DFT results

crystal & space group & system & method & remark & result \\
\hline
MgY2In9 & P4/mmm, No. 123 & - & PBEsol & - & N(E) within ~0.4 eV of EF 0.444 states/eV per atom \\
Mn4ZnGaC2 & P-6m2 & - & HISS & - & N(E) within ~0.4 eV of EF 0.273 states/eV per atom; spin polarization P close to the Fermi level -4.84 %; largest local spin magnetic moment μ_spin 3.179 Bohr magnetons \\
HfCuAl5 & P4/mmm & neutral Hf vacancy, 28-atom cell & r²SCAN & - & N(E) within ~0.4 eV of EF 0.350 states/eV per atom \\
Sr2Rh4CuSb3 & P-4m2 & - & OFR2 & - & N(E) within ~0.4 eV of EF 0.657 states/eV per atom \\
Ge3SiC2 & P1 & - & HSE06 & - & N(E) within ~0.4 eV of EF 0.037 states/eV per atom \\
Sn3Ge2 & C2, No. 5 & - & HSE06 & - & N(E) within ~0.4 eV of EF 0.044 states/eV per atom \\
W2TiMoTe8 & P3m1, No. 156 & Te-site As (AsTe) (site 8 of 8), 1 out of 24 & rVV10 & - & N(E) within ~0.4 eV of EF 0.412 states/eV per atom \\
Mo3VSe8 & Pmm2, No. 25 & Se-site S (S_Se) (site 2 of 4), 6.25% S substitution & HSE06+D3(BJ) & doubtful: the cells may differ in a second way, such as a distortion that only some of them made, so their differences needn't come from the stated change & N(E) within ~0.4 eV of EF 0.165 states/eV per atom \\